DFT results

Task: estimate the PBEsol result for Ga transport along the (11-21)/[1-100] symmetric tilt grain boundary in hexagonal close-packed Ru (remark: the same calculation in r2SCAN missed its lab check).
Answer: ΔE_sub of Ga relative to the most stable Ga state there 0.00 eV and energy of the Ga–vacancy pair on the Ru lattice sites above the Ga ground-state configuration there 1.88 eV

Task: estimate the r2SCAN result for Ga transport along the Σ11 (113)/[1-10] symmetric tilt grain boundary in face-centred cubic Cu (remark: this method missed its lab check).
Answer: ΔE_sub of Ga relative to the most stable Ga state there 0.00 eV, energy of the Ga–vacancy pair on the Cu lattice sites above the Ga ground-state configuration there 0.89 eV and energy difference between the Ga interstitial or interstitialcy and the most stable state of Ga there 2.04 eV